Computed values

According to a learned potential (on structures that it relaxed and DFT didn't), Re4TcC3 [P-6m2, no. 187] (ion: C, by: vacancy, directions: 1) has a diffusion barrier of carbon vacancies along the easiest route, computed with a machine-learning force field (MLFF) of 2.19 eV.